rock-salt MgO, B-Ti pair (B_{Mg}–Ti_{Mg}), charge +1, spin 1, about C1 symmetry, nucleus: Mg with 5 O at 2.01 to 2.10 Å, 3.05 Å from the atom with the most spin by PBEsol on HSE06 geometries -> CQ(²⁵Mg) 6.69 MHz, integrated spin magnetization in the atom's Voronoi volume 0.039 electrons